At the r2SCAN meta-GGA level, RhNb3Se6 in P6322 shows a V/N of 19.9 Å³ per atom.
At the r2SCAN+U level, monoclinic Mn3Pa2O8 in No. 12 shows a V/N of 13.3 Å³ per atom.
At the r2SCAN meta-GGA level, tetragonal Co2PdPt4Cu in No. 99 shows a V/N of 13.8 Å³ per atom.
According to r2SCAN+rVV10, La3AuSnSe7 in P63 has a V/N of 26.5 Å³ per atom.